[PBEsol] tetragonal Mo-Zn compound MoZn8 in I4/mmm, #139, on the lattice of MoPd8: lowest optical phonon frequency at Γ (imaginary shown as negative) = 72.60 cm-1
[PBEsol] cubic Sr2LaNbO6 (strontium lanthanum niobium oxide) in Fm-3m, #225: lowest optical phonon frequency at Γ (imaginary shown as negative) = -210.8 cm-1, direction-averaged optical dielectric constant = 4.673, long-wavelength index of refraction (isotropic average) = 2.162, ne − no = 0.000
[PBEsol] hexagonal RbAlSi (rubidium aluminum silicide) in P-6m2, #187, on the lattice of CsAlSi: lowest optical phonon frequency at Γ (imaginary shown as negative) = 65.04 cm-1
[r2SCAN] TiTaPd2Si2 in Amm2, on the lattice of TiTaNi2Si2: lowest optical phonon frequency at Γ (imaginary shown as negative) = 114.3 cm-1
[PET-OMAD-S+D3(BJ) (machine-learned potential)] trigonal ZrTiSnS6 (zirconium titanium tin sulfide) in P3m1, #156, -1% uniaxial strain along [11-20]: lowest optical phonon frequency at Γ (imaginary shown as negative) = 34.33 cm-1
[EAM (force field)] rhombohedral Co-Pd-Ni compound CoPdNi2 in R3m, #160, -1.2% biaxial strain in the (0001) plane: lowest optical phonon frequency at Γ (imaginary shown as negative) = 69.19 cm-1
[PBEsol] monoclinic ordered BaIn0.5Al1.5 in Cm, #8: lowest optical phonon frequency at Γ (imaginary shown as negative) = 69.83 cm-1
[PBEsol] trigonal Rb2LiAlF6 (rubidium lithium aluminum fluoride) in P-3m1, #164: lowest optical phonon frequency at Γ (imaginary shown as negative) = 33.06 cm-1